At the HSE level, the complex formed by substitutional magnesium on the hafnium site and substitutional indium on the hafnium site (MgHf–InHf) in monoclinic HfO$_{2}$ (remark: the host may rearrange around In_Hf–Mg_Hf(+2)) shows a defect magnetic moment μ in the q = +2 state of 3 μB.

At the HSE level, the complex formed by a hydrogen interstitial and substitutional germanium on the lanthanum site (H$_{i}$–Ge$_{La}$) in hexagonal La$_{2}$O$_{3}$ (P$\bar{3}$m1, no. 164) (remark: the host may rearrange around Ge_La–H_i(0)) shows a defect magnetic moment μ in the q = 0 state of 0 μB.

At the HSE level, the complex formed by substitutional chlorine on the carbon site and substitutional arsenic on the silicon site (ClC–AsSi) in 4H-SiC shows a defect magnetic moment μ in the q = +3 state of 1 μB, a defect magnetic moment μ in the q = +2 state of 0 μB, a defect magnetic moment μ in the q = +1 state of 1 μB, a defect magnetic moment μ in the q = 0 state of 0 μB and a defect magnetic moment μ in the q = -1 state of 1 μB.

At the HSE level, the complex formed by substitutional strontium on the hafnium site and substitutional magnesium on the hafnium site (SrHf–MgHf) in HfZrO$_{4}$ (Pc, no. 7) (long-range-ordered alloy) (remark: the host may rearrange around Mg_Hf–Sr_Hf(+1)) shows a defect magnetic moment μ in the q = +1 state of 1 μB.

According to HSE, the complex formed by a copper interstitial and substitutional calcium on the aluminum site (Cu$_{i}$–Ca$_{Al}$) in α-Al$_{2}$O$_{3}$ (R$\bar{3}$c, no. 167) has a defect magnetic moment μ in the q = +2 state of 2 μB, a defect magnetic moment μ in the q = +1 state of 1 μB and a defect magnetic moment μ in the q = 0 state of 0 μB.

According to HSE, the complex formed by a boron vacancy and substitutional magnesium on the boron site (VB–MgB) in BN (F$\bar{4}$3m, no. 216) (remark: Mg_B–v_B(+1) can rearrange into a lower defect; the host may rearrange around Mg_B–v_B(+1); Mg_B–v_B can rearrange into a lower defect; another spin is within 0.1 eV) has a defect magnetic moment μ in the q = +1 state of 1 μB.

At the HSE level, the complex formed by an oxygen vacancy and substitutional arsenic on the silicon site (VO–AsSi) in quartz (SiO$_{2}$) (P3$_{2}$21, no. 154) (remark: the host may rearrange around As_Si–v_O(+2); As_Si–v_O(+2) may not be converged) shows a defect magnetic moment μ in the q = +2 state of 1 μB.

According to HSE, the complex formed by substitutional lanthanum on the zirconium site and substitutional lanthanum on the zirconium site (LaZr–LaZr) in monoclinic ZrO$_{2}$ (P2$_{1}$/c, no. 14) (remark: the host may rearrange around La_Zr–La_Zr(0)) has a defect magnetic moment μ in the q = 0 state of 0 μB.

According to HSE, the complex formed by a substitutional bismuth impurity and a substitutional aluminum impurity (BiSi–AlSi) in c-Si has a defect magnetic moment μ in the q = 0 state of 0 μB.

At the HSE level, the complex formed by substitutional oxygen on the arsenic site and substitutional boron on the gallium site (OAs–BGa) in cubic GaAs (remark: B_Ga–O_As(-3) has rearranged away from the named sites) shows a defect magnetic moment μ in the q = -3 state of 0 μB.

According to HSE, the complex formed by substitutional tin on the gallium site and substitutional lithium on the gallium site (SnGa–LiGa) in hexagonal GaN (remark: another spin is within 0.1 eV) has a defect magnetic moment μ in the q = +1 state of 0 μB.

According to HSE, an oxygen vacancy (VO) in zircon-type HfSiO$_{4}$ (remark: another spin is within 0.1 eV) has a defect magnetic moment μ in the q = -2 state of 0 μB.

At the HSE level, the complex formed by a nitrogen vacancy and substitutional zinc on the aluminum site (VN–ZnAl) in 2H-AlN shows a defect magnetic moment μ in the q = +2 state of 0 μB, a defect magnetic moment μ in the q = +1 state of 1 μB, a defect magnetic moment μ in the q = 0 state of 0 μB, a defect magnetic moment μ in the q = -1 state of 1 μB and a defect magnetic moment μ in the q = -2 state of 0 μB.

According to HSE, As on Te's site next to a vacancy of Te in zinc-blende CdTe (F-43m) (remark: the host may rearrange around As_Te–v_Te(-1)) has a defect magnetic moment μ in the q = -1 state of 0 μB.

At the HSE level, the complex formed by a hydrogen interstitial and substitutional boron on the silicon site (H$_{i}$–B$_{Si}$) in sinoite (Si$_{2}$N$_{2}$O) shows a defect magnetic moment μ in the q = +1 state of 1 μB and a defect magnetic moment μ in the q = 0 state of 0 μB.

According to HSE, the complex formed by a germanium vacancy and substitutional antimony on the germanium site (VGe–SbGe) in tetragonal GeO$_{2}$ (remark: the host may rearrange around Sb_Ge–v_Ge(0)) has a defect magnetic moment μ in the q = 0 state of 1 μB.

According to HSE, the complex formed by substitutional yttrium on the titanium site and substitutional magnesium on the titanium site (YTi–MgTi) in anatase TiO$_{2}$ (I4$_{1}$/amd, no. 141) has a defect magnetic moment μ in the q = -1 state of 0 μB and a defect magnetic moment μ in the q = -3 state of 0 μB.

According to HSE, the complex formed by an indium vacancy and substitutional aluminum on the gallium site (VIn–AlGa) in InGaZnO$_{4}$ (P2/m, no. 10) (long-range-ordered alloy) (remark: Al_Ga–v_In can rearrange into a lower defect) has a defect magnetic moment μ in the q = -3 state of 0 μB.

At the HSE level, the complex formed by substitutional lithium on the gallium site and substitutional indium on the gallium site (LiGa–InGa) in monoclinic Ga$_{2}$O$_{3}$ (remark: the host may rearrange around In_Ga–Li_Ga(+2)) shows a defect magnetic moment μ in the q = +2 state of 2 μB.

At the HSE level, the complex formed by substitutional zirconium on the yttrium site and substitutional calcium on the yttrium site (ZrY–CaY) in cubic Y$_{2}$O$_{3}$ (Ia$\bar{3}$, no. 206) shows a defect magnetic moment μ in the q = +1 state of 1 μB, a defect magnetic moment μ in the q = 0 state of 0 μB, a defect magnetic moment μ in the q = -1 state of 1 μB and a defect magnetic moment μ in the q = -2 state of 0 μB.

According to HSE, the complex formed by substitutional lithium on the zinc site and substitutional fluorine on the oxygen site (LiZn–FO) in wurtzite ZnO has a defect magnetic moment μ in the q = 0 state of 0 μB.